| crystal | symmetry | method | result |
|---|---|---|---|
| Ba2PuO5 | C2/c | r²SCAN+U | net moment 0.0 μB/atom |
| Fe2RhAu | P4/mmm | r²SCAN | bulk modulus 188 GPa |
| RbKCeF6 | P-31c | r²SCAN | field gradient Vzz (Rb) 3.12 ×10²¹ V/m²; field gradient's asymmetry (Rb) 0.00; quadrupole coupling size (Rb) 10.1 MHz; highest NQR line (Rb) 5.03 MHz; field gradient Vzz (K) 1.71 ×10²¹ V/m²; field gradient's asymmetry (K) 0.00 |
| Ba2LaRh | P4/nmm | r²SCAN | magnetisation 0.005 T; spin polarisation at Fermi level -30 % |